With r²SCAN+rVV10 with HSE06 band edges, we obtain for Fm-3m Au(111) on P-31m CaSb2O6(11-20) (remark: this method failed a lab check: a barrier's change between two metals on one substrate) an electron barrier height of 1.94 eV and a hole barrier height of 2.86 eV.